polar Pca2₁ Hf0.75Zr0.25O2 containing Y on 12.5% of cation sites together with compensating O-site vacancies on 3.12% of O sites, at zero stress, single quasirandom Hf21Zr7Y4O62 supercell without domain walls, tensor axes: 1 long axis, 3 along P (P = 0 in fluorite)
functional: GGA-PBEsol
remark: not checked against measurements
piezoelectric tensor component e33: -0.62 C m⁻²
piezoelectric tensor component e31: 0.07 C m⁻²
piezoelectric tensor component e32: -0.98 C m⁻²
piezoelectric tensor component e15: 0.24 C m⁻²
piezoelectric tensor component e24: 0.73 C m⁻²